compound, space group, theory, result
Pt3S2Se2Te2, P3m1, r2SCAN+rVV10, theoretical E_gap 0.0 eV
Zr2V2W3, R-3m, r2SCAN+D3(BJ), volume 16 A^3/atom